Simulation summary

We ran RPBE//r2SCAN+rVV10 on the reaction CH3O3S* + H2 → MeSO3H + H* at a full inhibitor layer of methanesulfonic acid (bound by MeSO3H → CH3SO3* + ½ H2; 5.6 per nm²) on TiN (100), bare (1.78 nm² supercell) (remark: r2SCAN+rVV10 missed its lab check on layers' densities and losses) and found that its transition-state energy relative to the adsorbed state is 2.79 eV, its ΔE<sub>TS</sub> (vs. separated reactants) is 2.80 eV, its reaction energy to the adsorbed products, relative to the separated reactants is 2.24 eV, its overall energy change of reaction from isolated reactants to isolated products is 1.14 eV and its ΔE<sub>des</sub> (gaseous product) is -1.09 eV.

We ran transition-state theory on ωB97M-V//r2SCAN+rVV10 on the reaction C4H11O3Si* + H2O → Si(nBu)(OH)3 + OH* at a full inhibitor layer of butyltrihydroxysilane (bound by Si(nBu)(OH)3 + NH2* → SiC4H11O3* + NH3; 3.4 per nm²) on NH<sub>2</sub>/NH-terminated amorphous Si<sub>3</sub>N<sub>4</sub> (4.3 NH<sub>2</sub>/nm², 4.3 NH/nm²) (in-plane cell area 1.16 nm², pressure of the gas 10 Pa) (remark: r2SCAN+rVV10 missed its lab check on layers' densities and losses; its edge-sharing tetrahedra may be unusually reactive; one patch of a glass that a learned potential made; the slab has a lower form) and found that its log10 of the site-normalised net rate (s⁻¹) at 150 °C, parallel reactions not considered is -15.8, its log10 of the site-normalised net rate (s⁻¹) at 250 °C, parallel reactions not considered is -12.9, its log10 of the site-normalised net rate (s⁻¹) at 350 °C, parallel reactions not considered is -10.8 and its log10 of the site-normalised net rate (s⁻¹) at 450 °C, parallel reactions not considered is -9.3.

We ran r2SCAN+rVV10 on the reaction Cl* + Hf(MeCp)2Me(OMe) → Me* + Hf(MeCp)2Cl(OMe) (Hf(MeCp)2Me(OMe) = methoxo(methyl)bis(methylcyclopentadienyl)hafnium) on 2×1-reconstructed Si(100) with both atoms of each dimer terminated by one Cl apiece (1.18 nm² supercell) (remark: not checked against measurements) and found that its reaction energy to the adsorbed products, relative to the separated reactants is -1.82 eV, its overall energy change of reaction from isolated reactants to isolated products is -1.29 eV and its ΔE<sub>des</sub> (gaseous product) is 0.53 eV.

We ran r2SCAN+rVV10 on the reaction ZnEt2 → C4H9Zn* + H* (by C-H scission; ZnEt2 = diethylzinc) at a full inhibitor layer of butanethiol (bound by BuSH → C4H9S* + ½ H2; 5.9 per nm²), less one molecule per cell, on clean Mo(110) surface (1.54 nm² supercell) (remark: other bonds change too) and found that its atoms-in-molecules (AIM) charge of the reacting Mo atom at the transition state is 0.29 e, its atoms-in-molecules (AIM) charge of the reacting C atom at the transition state is -0.69 e and its atoms-in-molecules (AIM) charge of the reacting H atom at the transition state is -0.11 e.

When HfCl4 adsorbed on a full inhibitor layer of aniline (bound by aniline → C6H6N* + H*; 2.7 per nm²) on bare noncrystalline Al<sub>2</sub>O<sub>3</sub> (1.11 nm² supercell) is calculated with rev-vdW-DF2//r2SCAN+rVV10 (remark: not checked against measurements; one patch of a glass that a learned potential made), the molecular ΔE<sub>ads</sub> (negative for binding) is -1.04 eV.

We ran r2SCAN+rVV10 on tricarbonyl(cycloheptatriene)molybdenum adsorbed on clean c-TaN(100), distorted (1.54 nm² supercell) (remark: a structure isn't fully relaxed; its electronic state is in doubt; the adsorbed molecule has a nearly broken bond; the ideal slab's distortion is peculiar to this cell) and found that its d(O_ads–Ta_surf), shortest is 2.07 Å, its d(C_ads–Ta_surf), shortest is 2.23 Å, its largest relative Mo–C bond length change (elongation) in the adsorbed molecule is 29 % and its Bader net charge of the adsorbate is -1.98 e.

When the reaction Hf(NMe2)4 → C8H23HfN4* + H* (by C-H scission; Hf(NMe2)4 = tetrakis(dimethylamido)hafnium) at a full inhibitor layer of CF3C2H4SH (bound by CF3C2H4SH → C3H4SF3* + ½ H2; 6.1 per nm²), less one molecule per cell, on clean W(110) surface (in-plane cell area 1.48 nm², pressure of the gas 10 Pa) is calculated with transition-state theory on optB88-vdW//r2SCAN+rVV10 (remark: not checked against measurements; the reference layer relaxed to a lower form; with estimated vibrations), the activation energy of the reaction from the adsorbed state, from the local Arrhenius slope at 250 °C is 2.31 eV, the common logarithm of the forward reaction rate coefficient (per second, from the adsorbed state) at 250 °C is -13.7, the lg(k<sub>rev</sub>/s⁻¹), T = 250 °C is -3.3 and the log10 of the reactive sticking coefficient at 250 °C is -25.9.

When MoCl5 adsorbed on a full inhibitor layer of (dimethylamino)trimethylsilane (bound by SiMe3(NMe2) + H* → SiC3H9* + C2H7N; 2.7 per nm²), less one molecule per cell, on amorphous MoO3 with 4.1 OH per nm² (a model of molybdenum's native oxide) (1.46 nm² cell) is calculated with transition-state theory on r2SCAN+rVV10 (remark: not checked against measurements; one patch of a glass that a learned potential made; with estimated vibrations), the molecular desorption activation energy from the local Arrhenius slope at 400 °C is 1.05 eV, the log10 of the prefactor of molecular desorption in s⁻¹ at 400 °C is 17.4, the log10 of the molecular desorption rate constant in s⁻¹ at 250 °C is 7.3, the log10 of the molecular desorption rate constant in s⁻¹ at 400 °C is 9.5 and the log10 of the molecular desorption rate constant in s⁻¹ at 550 °C is 11.0.

We ran transition-state theory on optB88-vdW//r2SCAN+rVV10 on the reaction Ru(tmm)(CO)3 → C7H5O3Ru* + H* (by C-H scission; Ru(tmm)(CO)3 = tricarbonyl(trimethylenemethane)ruthenium) at a full inhibitor layer of p-toluidine (bound by toluidine → C7H8N* + ½ H2; 1.9 per nm²) on bare Ru(0001) (1.57 nm² cell, gas at 10 Pa) (remark: not checked against measurements; the inhibitors move aside, over an unknown barrier; with estimated vibrations) and found that its activation energy of the reaction from the adsorbed state, from the local Arrhenius slope at 250 °C is 1.45 eV, its common logarithm of the forward reaction rate coefficient (per second, from the adsorbed state) at 250 °C is -1.5 and its log10 of the reactive sticking coefficient at 250 °C is -14.1.

We ran transition-state theory on r2SCAN+rVV10 on the reaction O-H* + Hf(NEtMe)4 → O-Hf(NEtMe)3* + HNEtMe (Hf(NEtMe)4 = tetrakis(ethylmethylamido)hafnium) on model Ru native oxide: disordered RuO<sub>2</sub> overlayer on Ru(0001), 3.8 OH per nm² (in-plane cell area 1.57 nm², pressure of the gas 10 Pa) (remark: not checked against measurements; a lower, reacted state exists; assumes that the by-product leaves before the product settles; its electronic state is in doubt; one patch of a glass that a learned potential made; with estimated vibrations) and found that its Arrhenius desorption energy E<sub>des</sub> of the gaseous product, T = 250 °C is 1.52 eV, its lg(A/s⁻¹), desorption of the gaseous product, T = 250 °C is 15.0 and its log10 of the first-order rate constant for desorption of the gaseous product in s⁻¹ at 250 °C is 0.4.

When the reaction Ru(C6H6)(chd) → C12H13Ru* + H* (by C-H scission; Ru(C6H6)(chd) = (benzene)(1,3-cyclohexadiene)ruthenium) on clean (001) surface of C54-TiSi<sub>2</sub> (1.57 nm² supercell) is calculated with r2SCAN+rVV10 (remark: not checked against measurements; the slab has a lower form), the ΔE<sub>rxn</sub> (separated reactants → adsorbed products, surface annealed) is -2.99 eV.

When the reaction NiCp2 → C10H9Ni* + H* (by C-H scission; NiCp2 = bis(cyclopentadienyl)nickel) at a full inhibitor layer of aniline (bound by aniline → C6H6N* + ½ H2; 5.4 per nm²) on bare Cu(111) (1.48 nm² cell, gas at 10 Pa) is calculated with transition-state theory on optB88-vdW//r2SCAN+rVV10 (remark: not checked against measurements; a surface atom is drawn up, over an unknown barrier; from a constrained structure, not a true saddle; its electronic state is in doubt; the final products' energy is unknown; with estimated vibrations), the log10 of the site-normalised net rate (s⁻¹) at 150 °C, parallel reactions not considered is -27.6, the log10 of the site-normalised net rate (s⁻¹) at 250 °C, parallel reactions not considered is -22.3 and the log10 of the site-normalised net rate (s⁻¹) at 350 °C, parallel reactions not considered is -18.6.

When the reaction O-H* + HfCl4 → O-HfCl3* + HCl at a full inhibitor layer of 1,2,4-triazole (bound by triazole + OH* → C2H2N3* + H2O; 4.2 per nm²), less one molecule per cell, on amorphous HfO<sub>2</sub> surface with an OH density of 6.7 nm⁻² (1.19 nm² supercell) is calculated with r2SCAN+rVV10 (remark: not checked against measurements; one patch of a glass that a learned potential made; other bonds change too), the overall energy change of reaction from isolated reactants to isolated products is -0.49 eV.

When tricarbonyl(2,3-dimethylbutadiene)ruthenium adsorbed on (2×1)-reconstructed Si<sub>0.5</sub>Ge<sub>0.5</sub>(100) with each dimer atom capped by one H (1.22 nm² supercell) is calculated with transition-state theory on r2SCAN+rVV10 (remark: not checked against measurements; one random arrangement of the alloy), the log10 of the molecular desorption rate constant in s⁻¹ at 150 °C is 12.3.

When the reaction MoOF3* + H2 → MoHOF2* + HF on amorphous Ta<sub>2</sub>O<sub>5</sub> with 4.7 OH per square nanometre, following O-H* + MoOF<sub>4</sub> → O-MoOF<sub>3</sub>* + HF (1.27 nm² supercell) is calculated with r2SCAN+rVV10 (remark: not checked against measurements; an unconfirmed saddle; one patch of a glass that a learned potential made; the precursor's own reaction is doubtful; the slab has a lower form), the transition-state energy relative to the adsorbed state is 1.27 eV and the ΔE<sub>TS</sub> (vs. separated reactants) is 1.20 eV.

We ran r2SCAN+rVV10 on the reaction Ru(EtCp)2 → Ru(EtCp)* + EtCp* (Ru(EtCp)2 = bis(ethylcyclopentadienyl)ruthenium) on cobalt (0001) with 100% of its fcc hollows filled by adsorbed H (0.84 nm² supercell) (remark: this method missed its lab check on barriers; a higher saddle may lie on the way; an unconfirmed saddle) and found that its ΔE<sub>TS</sub> (vs. separated reactants) is 1.25 eV.